| formula | space group | case | theory | calculated E_g^dir [eV] | lab value |
|---|---|---|---|---|---|
| wurtzite MgTe | P63mc | +1.5% shear strain between [11-20] and [0001] | mTASK | 5.365 | unstrained MgTe (β, wurtzite, P63mc): band gap = 3.49 eV (direct) |
| Li6OTe2 | #164 | - | SOGGA11-X | 3.883 | - |